Task: estimate the ωB97M-V//ωB97X-D3(BJ) result for the gas-phase bond fission of RuBr₂(CO)₂ yielding RuBr(CO)₂ + Br (remark: not checked against measurements).
Answer: bond dissociation energy at 0 K 2.32 eV